First-principles data

1. non-crystalline InGaZnO4, Zn atom (bonded to 4 O; 2.84 Å from the defect) at interstitial H (charge -1; as H on metal; nearest metals In at 1.8 Å, Zn at 2.0 Å, In at 2.2 Å, In at 2.7 Å and Zn at 2.8 Å): r²SCAN (remark: such values missed their lab check; a learned potential made the glass; usually not the lowest form at this charge) quadrupole coupling C_Q of ⁶⁷Zn 26.4 MHz, field-gradient asymmetry η 0.38
2. OH-terminated amorphous SiO2 (4.1 OH nm⁻²), reaction O-H* + HfCp(OMe)3 → O-Hf(OMe)3* + CpH (HfCp(OMe)3 = (cyclopentadienyl)trimethoxohafnium), A = 1.45 nm² per cell: ωB97M-V//r2SCAN+rVV10 (remark: r2SCAN+rVV10 missed its lab check on barriers; one patch of a glass that a learned potential made; the adsorbed and transition states count from slightly different forms of the surface; the reference surface relaxed to a lower form; the slab has a lower form) activation barrier (from the adsorbed state) 1.15 eV